DFT results

GeAs4Se8 (space group F-43m, no. 216)
functional: a photovoltaic cell's simulation (drift-diffusion, with HSE06's gap and AMSET on r²SCAN's bands)
monochromatic cell efficiency η at 450 nm: 11.8 %
fill factor (FF) under a 450 nm laser: 71 %
short-circuit responsivity under a 450 nm laser: 363 mA/W
open-circuit voltage under 450 nm laser illumination: 0.46 V